crystal  symmetry  theory  bulk modulus B [GPa]
K2SrO2  No. 164  PBEsol  11
Ta10PdPt  No. 12  EAM (force field)  185